compound, case, functional, remark, result
gas-phase reaction VO(OH)3 → VO(OH)2 + OH, -, PBE0-D3(BJ), not checked against measurements, reaction enthalpy for bond cleavage at 298 K 382.0 kJ/mol; molar reaction entropy Δ_rS_m at 298 K and 1 bar 171 J/(mol K)
the gas-phase reaction GaBr3(NHMe2) → GaBr3 + HNMe2, -, r2SCAN-D4//PBE0-D3(BJ), this method missed its lab check, reaction enthalpy for bond cleavage at 298 K 146.2 kJ/mol
gas-phase reaction IrI → Ir + I, -, CCSD(T)//PBE0-D3(BJ), not checked against measurements; spin-orbit coupling is treated only roughly, reaction enthalpy for bond cleavage at 298 K 236.6 kJ/mol
the gas-phase reaction Sb(NCO)3 → Sb(NCO)2 + NCO, -, ωB97M(2)//PBE0-D3(BJ), not checked against measurements, reaction enthalpy for bond cleavage at 298 K 337.7 kJ/mol
the gas-phase reaction GeMe3(hfac) → GeMe3 + hfac, hfac: hexafluoroacetylacetonato, ωB97M(2)//PBE0-D3(BJ), not checked against measurements, reaction enthalpy for bond cleavage at 298 K 376.4 kJ/mol
gas-phase reaction WHF5 → WF5 + H, -, ωB97M-V//PBE0-D3(BJ), not checked against measurements, reaction enthalpy for bond cleavage at 298 K 195.1 kJ/mol; reaction Gibbs free energy at 298 K and 1 bar 156 kJ/mol; reaction Gibbs free energy at 500 K and 1 bar 130 kJ/mol; reaction Gibbs free energy at 700 K and 1 bar 102 kJ/mol
gas-phase reaction Si(OMe)3(OiPr) → Si(OMe)3 + OiPr, -, CCSD(T)//PBE0-D3(BJ), not checked against measurements, reaction enthalpy for bond cleavage at 298 K 535.1 kJ/mol
the gas-phase reaction NiCl2(OMe2) → NiCl2 + Me2O, -, PBE0-D3(BJ), this method missed its lab check, reaction enthalpy for bond cleavage at 298 K 81.4 kJ/mol; molar reaction entropy Δ_rS_m at 298 K and 1 bar 125 J/(mol K)
gas-phase reaction AlCl2(NMe2) → AlCl(NMe2) + Cl, -, PBE0-D3(BJ), not checked against measurements, reaction enthalpy for bond cleavage at 298 K 482.5 kJ/mol; molar reaction entropy Δ_rS_m at 298 K and 1 bar 141 J/(mol K)
gas-phase reaction SnCl3(OSiH3) → SnCl2(OSiH3) + Cl, -, ωB97M(2)//PBE0-D3(BJ), -, reaction enthalpy for bond cleavage at 298 K 356.3 kJ/mol
gas-phase reaction SiH3(SiMe3) → SiH3 + SiMe3, -, ωB97M-V//PBE0-D3(BJ), -, reaction enthalpy for bond cleavage at 298 K 333.3 kJ/mol; reaction Gibbs free energy at 298 K and 1 bar 285 kJ/mol; reaction Gibbs free energy at 500 K and 1 bar 251 kJ/mol; reaction Gibbs free energy at 700 K and 1 bar 219 kJ/mol
the gas-phase reaction CH2F2 → CHF2 + H, -, CCSD(T)//PBE0-D3(BJ), -, reaction enthalpy for bond cleavage at 298 K 425.2 kJ/mol
gas-phase reaction Se(NHtBu)2 → Se(NHtBu) + NHtBu, -, ωB97M-V//PBE0-D3(BJ), not checked against measurements, reaction enthalpy for bond cleavage at 298 K 205.4 kJ/mol; reaction Gibbs free energy at 298 K and 1 bar 142 kJ/mol; reaction Gibbs free energy at 500 K and 1 bar 97 kJ/mol; reaction Gibbs free energy at 700 K and 1 bar 53 kJ/mol
the gas-phase reaction GaF3(NH3) → GaF3 + NH3, -, r2SCAN-D4//PBE0-D3(BJ), this method missed its lab check, reaction enthalpy for bond cleavage at 298 K 155.2 kJ/mol
gas-phase reaction B(SiH3)3 → B(SiH3)2 + SiH3, -, r2SCAN-D4//PBE0-D3(BJ), not checked against measurements, reaction enthalpy for bond cleavage at 298 K 318.0 kJ/mol
gas-phase reaction PH2 → PH + H, -, PBE0-D3(BJ), -, reaction enthalpy for bond cleavage at 298 K 315.6 kJ/mol; molar reaction entropy Δ_rS_m at 298 K and 1 bar 98 J/(mol K)
gas-phase reaction ScCp2(nPr) → ScCp2 + nPr, -, CCSD(T)//PBE0-D3(BJ), not checked against measurements, reaction enthalpy for bond cleavage at 298 K 267.0 kJ/mol
gas-phase reaction GeMe3(nPr) → GeMe3 + nPr, -, ωB97M(2)//PBE0-D3(BJ), -, reaction enthalpy for bond cleavage at 298 K 331.2 kJ/mol
gas-phase reaction Rh(Me-amd)3 → Rh(Me-amd)2 + Me-amd, "Me-amd: N,N'-dimethylacetamidinato", ωB97M-V//PBE0-D3(BJ), not checked against measurements, reaction enthalpy for bond cleavage at 298 K 235.6 kJ/mol; reaction Gibbs free energy at 298 K and 1 bar 173 kJ/mol; reaction Gibbs free energy at 500 K and 1 bar 128 kJ/mol; reaction Gibbs free energy at 700 K and 1 bar 83 kJ/mol
gas-phase reaction Si(OMe)4 → Si(OMe)3 + OMe, -, r2SCAN-D4//PBE0-D3(BJ), not checked against measurements, reaction enthalpy for bond cleavage at 298 K 480.6 kJ/mol
gas-phase reaction SeMe(OtBu) → SeMe + OtBu, -, CCSD(T)//PBE0-D3(BJ), not checked against measurements, reaction enthalpy for bond cleavage at 298 K 231.1 kJ/mol
the gas-phase reaction LaMeCl2 → LaCl2 + Me, -, ωB97M(2)//PBE0-D3(BJ), not checked against measurements, reaction enthalpy for bond cleavage at 298 K 271.6 kJ/mol
gas-phase reaction GeF2Cl2 → GeF2Cl + Cl, -, CCSD(T)//PBE0-D3(BJ), -, reaction enthalpy for bond cleavage at 298 K 388.4 kJ/mol
gas-phase reaction BMe2(SH) → BMe2 + SH, -, ωB97M-V//PBE0-D3(BJ), not checked against measurements, reaction enthalpy for bond cleavage at 298 K 462.1 kJ/mol; reaction Gibbs free energy at 298 K and 1 bar 414 kJ/mol; reaction Gibbs free energy at 500 K and 1 bar 381 kJ/mol; reaction Gibbs free energy at 700 K and 1 bar 347 kJ/mol